Computed values

Formula & Space group & Method & Result \\
\hline
orthorhombic BaMgAuGa$_2$ & Imm2, orthorhombic & r2SCAN & Ga–Ga nearest-neighbor distance 2.69 angstrom; Au–Ga nearest-neighbor distance 2.70 angstrom; Mg–Au nearest-neighbor distance 2.71 angstrom; Ba–Ga nearest-neighbor distance 3.48 angstrom \\
triclinic MgFeV(P$_2$O$_7$)$_2$ & P1, triclinic & r2SCAN+U & site-resolved magnetic moment (Fe) 3.98 Bohr magnetons; site-resolved magnetic moment (V) -1.52 Bohr magnetons \\
SrPdGa3 & I4mm & r2SCAN & G 31.9 GPa; tensile modulus 83.2 GPa; Poisson's ratio 0.31; ρ$_{calc}$ 6.55 g/cc; inverse volume compressibility 70.6 GPa; universal anisotropic index 0.34 \\
monoclinic C$_7$H$_2$ClF$_3$O$_2$ & P2$_1$/c, monoclinic & r2SCAN+rVV10 & formation energy per atom -0.69 eV atom⁻¹ \\
orthorhombic YZn$_{10}$Ga$_2$ & Fmmm, orthorhombic & r2SCAN & cell volume per atom 15.6 Å^3/atom \\
orthorhombic Li$_4$Ba$_3$P$_4$ & Immm, orthorhombic & r2SCAN & r²SCAN bandgap excluding SOC 0.58 eV \\
rhombohedral Cs$_2$Ti$_2$S$_9$ & R3, rhombohedral & HSE06 & computed minimum vertical gap between the valence and conduction bands 2.02 eV; computed band-gap energy (incl. SOC) 2.02 eV \\
orthorhombic CeTe$_2$ & Immm, orthorhombic & r2SCAN+rVV10 & magnetic moment 0.00 μB per atom \\
orthorhombic Sr$_2$NiRhGe$_2$ & Ibam, orthorhombic & r2SCAN+rVV10 & Re ε$_r$ at 633 nm wavelength -4.1; dielectric loss factor ε″ at 633 nm wavelength 11 \\
tetragonal Li$_2$GeMoN$_4$ & I$\bar{4}$, tetragonal & r2SCAN & in-plane (ab) hole effective mass 2.8 m_e; c-axis hole effective mass 1.6 m_e \\
monoclinic Y$_3$ScC$_2$ & C2/m, monoclinic & r2SCAN+rVV10 & formation energy per atom -0.45 eV atom⁻¹ \\
ZrTaNb3 & Cmcm & r2SCAN & Ta–Nb nearest-neighbor distance 2.85 angstrom; Nb–Nb nearest-neighbor distance 2.88 angstrom; Zr–Nb nearest-neighbor distance 2.91 angstrom \\
β′-CuZn & - & r2SCAN & imaginary part of the interband dielectric function at 0.5 eV 0.13; imaginary part of the interband dielectric function at 0.75 eV 0.05; imaginary part of the interband dielectric function at 1 eV 0.03; imaginary part of the interband dielectric function at 1.25 eV 0.02; imaginary part of the interband dielectric function at 1.5 eV 0.02; imaginary part of the interband dielectric function at 2 eV 0.02 \\
rhombohedral V$_2$CSe$_2$ & R$\bar{3}$m, rhombohedral & r2SCAN+rVV10 & density of states at the Fermi level 0.21 per eV per atom \\
orthorhombic Y$_4$O$_4$S$_3$ & Amm2, orthorhombic & r2SCAN & S–S nearest-neighbor distance 2.15 angstrom; Y–O nearest-neighbor distance 2.19 angstrom; Y–S nearest-neighbor distance 2.91 angstrom \\
Cs5CuPoO2 & P4/mmm & r2SCAN+rVV10 & Cu–O nearest-neighbor distance 1.78 angstrom; Cs–O nearest-neighbor distance 2.96 angstrom; Cs–Po nearest-neighbor distance 3.98 angstrom \\
orthorhombic NbNiAl & Imma, orthorhombic & r2SCAN & magnetic moment 0.00 μB per atom \\
monoclinic LiWF$_5$ & C2/c, monoclinic & r2SCAN+U shifted to the HSE06 gap & RI at 589 nm (along c) 1.53; index of refraction for b-polarized light (589 nm) 1.55; index of refraction for 589 nm light polarized perpendicular to the bc-plane 1.56 \\
trigonal La$_3$PSe$_2$ & P$\bar{3}$m1, trigonal & r2SCAN+rVV10 & occupied Se 4p band center relative to the Fermi level -4.36 eV \\
trigonal Hf$_2$Ni$_6$Ge & P$\bar{3}$m1, trigonal & r2SCAN & Hf 5d orbital occupancy per atom 3.1; occupied Hf 5d band center relative to the Fermi level -3.03 eV; Ni 3d orbital occupancy per atom 8.8; occupied Ni 3d band center relative to the Fermi level -2.27 eV; Ge 4s orbital occupancy per atom 1.4; occupied Ge 4s band center relative to the Fermi level -10.18 eV \\
BaAgGa2Ge & Imm2 & r2SCAN & L* value 80; a* -2; b* 2; CIELAB chroma C* 3 \\
rhombohedral Na$_8$GeSi$_6$O$_{18}$ & R$\bar{3}$m, rhombohedral & r2SCAN & energy above the hull (EAH) 4 meV atom⁻¹; E$_{coh}$ 5.36 eV atom⁻¹; ρ$_{calc}$ 3.13 g/cc \\
monoclinic CaAg$_2$Ga$_4$ & C2/m, monoclinic & r2SCAN & mean Ca Bader volume 14.1 Å3; mean Ag Bader volume 20.6 Å3; mean Ga Bader volume 19.7 Å3 \\
cubic Co$_3$CrSe$_4$ & P$\bar{4}$3m, cubic & r2SCAN & average QTAIM charge of Co 0.62 e; average QTAIM charge of Cr 0.98 e; average QTAIM charge of Se -0.71 e \\